Calculated properties

fluorite protactinium dioxide / r2SCAN / superconducting gap Δ 0.047 meV / superconducting London penetration depth 73 nm / SC coherence length (ξ) 930 nm / electronic heat capacity coefficient renormalised by electron-phonon coupling 6.1 mJ/(K² mol of formula units) / sum of the spin-up and spin-down DOS at the Fermi energy 0.63 per eV per atom / free-carrier plasma frequency 3.2 eV
NaAu(IO3)4 (P1), electrons / r2SCAN + SOC / Seebeck coefficient (1e+18 cm⁻³ doping, 600 K) -757 μV/K / Seebeck coefficient (1e+19 cm⁻³ doping, 600 K) -558 μV/K / Seebeck coefficient (1e+20 cm⁻³ doping, 600 K) -359 μV/K / Seebeck coefficient (1e+21 cm⁻³ doping, 600 K) -153 μV/K
potassium metatitanate (Cmcm, orthorhombic), holes / r2SCAN + SOC / Seebeck coefficient (1e+18 cm⁻³ doping, 600 K) 793 μV/K / Seebeck coefficient (1e+19 cm⁻³ doping, 600 K) 595 μV/K / Seebeck coefficient (1e+20 cm⁻³ doping, 600 K) 398 μV/K / Seebeck coefficient (1e+21 cm⁻³ doping, 600 K) 208 μV/K
NaDyNiWO<sub>6</sub> (P2<sub>1</sub>, monoclinic) / r2SCAN+U / nearest-neighbour bond length d(W–O) 1.81 Å / nearest-neighbour bond length d(Ni–O) 2.05 Å / nearest-neighbour bond length d(Dy–O) 2.25 Å / nearest-neighbour bond length d(Na–O) 2.29 Å
HgCd<sub>2</sub>Se<sub>3</sub> (Cc, monoclinic) / r2SCAN+rVV10 / upper limit of the phonon spectrum 199 cm⁻¹ / highest longitudinal-optic mode frequency at the Brillouin zone centre 199 cm⁻¹ / mean vibrational frequency 116 cm⁻¹ / Debye temperature Θ<sub>D</sub> based on the mean phonon frequency ⟨ω⟩ 223 K / largest gap in the vibrational density of states (VDOS) 22 cm⁻¹ / ZPE 21.6 meV/atom
BaNd<sub>2</sub>CoS<sub>5</sub> (I4/mcm, tetragonal), evaluated at temperature T = 300 K / r2SCAN / median MFP of heat-carrying phonons 17 nm / median heat-carrier speed 2.4 km s⁻¹ / κ-weighted median phonon relaxation time 7.1 ps
wurtz-kesterite Li<sub>2</sub>ZnSnSe<sub>4</sub>, holes / r2SCAN + SOC / Seebeck coefficient (1e+18 cm⁻³ doping, 900 K) 690 μV/K / Seebeck coefficient (1e+19 cm⁻³ doping, 900 K) 492 μV/K / Seebeck coefficient (1e+20 cm⁻³ doping, 900 K) 298 μV/K / Seebeck coefficient (1e+21 cm⁻³ doping, 900 K) 120 μV/K
InHfSbO<sub>6</sub> (P-31c, trigonal), evaluated at temperature T = 300 K / r2SCAN / median MFP of heat-carrying phonons 83 nm / median heat-carrier speed 2.8 km s⁻¹ / κ-weighted median phonon relaxation time 20 ps